Calculated properties

At the optB88-vdW//r2SCAN+rVV10 level, the reaction [C4H10N]H* + Ru(EtCp)2 → [C4H10N]Ru(EtCp)* + EtCpH (Ru(EtCp)2 = bis(ethylcyclopentadienyl)ruthenium) at a full inhibitor layer of butylamine (bound by BuNH2 → C4H11N*; 1.7 per nm²) on NH2/NH-terminated amorphous Si3N4 (4.3 NH2/nm², 4.3 NH/nm²) (slab cell with a surface area of 1.16 nm²) (remark: not checked against measurements; a spectator ligand has slipped on or left its metal; its edge-sharing tetrahedra may be unusually reactive; one patch of a glass that a learned potential made; other bonds change too; the slab has a lower form) shows a reaction energy to the adsorbed products, relative to the separated reactants of 1.59 eV.
At the r2SCAN+rVV10 level, the reaction Si-N + NH3 → Si-NH2 + H-N of one molecule with one Si-N bond in amorphous SiBCN network in which 8% of the atoms are hydrogen (simulation cell Si28B24N54C8H10) (at one 1.74 Å bond picked as typical, with the attacked Si bonded to 4 N, and the leaving N to 1 B and 2 Si at angles of 116° and 121° to the bond, before the molecule comes) (remark: the glass is a bond-switching model) shows a partial charge of the attacked silicon from Bader analysis of 3.10 e and a partial charge (Bader) on the leaving N of -2.31 e.
At the DFT-HSE06 level, oxygen vacancy in amorphous Ga–Zn–O (Ga:Zn = 5:1) (E_F at the CBM, referenced to ½O2) (remark: a learned potential made the glass; not checked against measurements) shows a σ of the defect formation energy E^f over all sampled sites for q = +2 of 0.51 eV and a σ of the defect formation energy E^f over all sampled sites for q = 0 of 0.37 eV.
According to RPBE, BH3 on unpassivated NiAl(110) (adsorbed as the whole molecule, 1.08 per square nanometre) (remark: the same calculation in r2SCAN+rVV10 missed its lab check) has a ΔE_ads relative to ½ B2H6(g) of -0.27 eV.
At the DFT (LDA) level, Er-doped wurtzite GaN with Er on 16.7% of cation sites (cell and ions relaxed to zero stress, single Ga40Er8N48 SQS cell) (remark: not checked against measurements) shows an a-axis length of 3.250 Å and a lattice constant c of 5.200 Å.
At the HSE06-D3(BJ)//r2SCAN+rVV10 level, the reaction Si2Cl6(g) → Si2Cl5* + Cl* (dissociative adsorption) at the two atoms of one dimer (bare Si and bare Si) on otherwise H-covered Si(001)-2×1 (2.36 nm² cell) (remark: r2SCAN+rVV10 missed its lab check on barriers) shows a barrier height ΔE‡ referenced to the adsorbed reactant state of 0.19 eV, an E_TS relative to the separated reactants of -0.55 eV, a reverse barrier height of 2.49 eV and an overall activation energy (maximum energy increase from any state to any later state) of 0.19 eV.
According to DD-RSH-CAM, an As substitutional on C (As_C) in orthorhombic Si2CN4 (space group Aea2) (remark: a lower state may be missing; the carriers may be the host's own; a charge may not be stable; this method missed its lab check) has a charge-state transition level (0/+) referenced to the VBM of 1.19 eV and a charge-state transition level (0/+) under the CBM of 6.28 eV.
At the ωB97X-D3(BJ) level, gaseous Rh(Me-amd)⁺ (doublet, cation of: (N,N'-dimethylacetamidinato)rhodium) shows a Hirshfeld charge of the rhodium atom of 0.62 e, a Hirshfeld charge on the N,N'-dimethylacetamidinato ligand of 0.38 e, a Hirshfeld spin on Rh of 0.80 and a Hirshfeld spin population on the N,N'-dimethylacetamidinato ligand of 0.21.
According to transition-state theory on rev-vdW-DF2//r2SCAN+rVV10 (no better than guessing on published processes), the initial uptake of MoF6 after the inhibitor 3-hexyne (100 Pa; a layer with a one-molecule gap in each cell wherever it stays) on clean W(110) vs. a-Si3N4, σ(NH2) = 4.3 nm⁻², σ(NH) = 4.3 nm⁻² (p_precursor = 10 Pa) (remark: this method missed its lab check on sticking probabilities; first steps on ideal surfaces, not a film's selectivity; one patch of a glass that a learned potential made; the slab has a lower form; this approach missed its lab check on selectivity; uptake on W(110) may be too high) has a log10 of the W(110)/Si3N4 uptake rate ratio at 250 °C of 2.2, a log10 of the W(110)/Si3N4 uptake rate ratio at 400 °C of 2.9 and a log10 of the W(110)/Si3N4 uptake rate ratio at 550 °C of 3.3.
At the r2SCAN+rVV10 level, rutile-phase TiO2 containing 1 Mg in place of Ti and 1 vacant O site per 12 formula units (lowest in energy of the configurations tested, no applied stress, space group Pm) (remark: not checked against measurements) shows an O character of the VBM of 0.97, a fractional contribution of titanium to the conduction band edge of 0.95 and a fractional contribution of oxygen to the conduction band edge of 0.05.
At the LAK + Boltzmann transport with a constant mean free path level, CaPtIn (space group Pnma) (r2SCAN structure, axes b < a < c) (remark: the same calculation in r2SCAN missed its lab check; so anisotropic that a polycrystal's value can lie far from the mean) shows an ordinary Hall coefficient for B ∥ a and ω_cτ ≪ 1 at 295 K (R_H < 0 for electrons) of 2.92 ×10⁻¹⁰ m³/C, a weak-field ordinary Hall coefficient at 295 K with the magnetic field along the b axis of -3.02 ×10⁻¹⁰ m³/C, an ordinary part of the weak-field Hall coefficient at 295 K for H//c (R_H < 0 if electron-like) of 2.51 ×10⁻¹⁰ m³/C and an ordinary ⟨R_H⟩ (295 K, B → 0, orientation average) of 0.803 ×10⁻¹⁰ m³/C.
At the ωB97M-V/SMD//B3LYP-D4 with no outer waters and a literature proton hydration energy level, C2H6NO2⁺ = C2H5NO2 + H⁺ in aqueous solution (ligand, in any protonation state: glycinate) (remark: this method missed its lab check; the method's mean absolute error on like measurements is 3.0 log units) shows a pK_a at 25 °C of 1.1 and a standard Gibbs energy of reaction (Δ_rG°) at 25 °C of 6.5 kJ mol⁻¹.